First-principles data

1. BiLaO4, (001)-oriented film, about 10 Å thick (on the ordered crystal's own axes), with S for the outermost O: HSE06 hybrid DFT electron affinity 5.34 eV
2. trigonal TlBaAs (11-20) surface (space group P3m1), 6.9 Å film: HISS+SOC electron affinity 2.57 eV
3. cubic RbCs2AsF6 (110) surface (space group Fm-3m), 10.0 Å film: r2SCAN meta-GGA electron affinity 1.12 eV
4. rhombohedral SnSe2 (space group R-3m), 2D form, 1 layer: MS-PBEl electron affinity 4.98 eV; vs experimental value: SnSe2 (P-3m1): electron affinity 5.18 eV (n-type)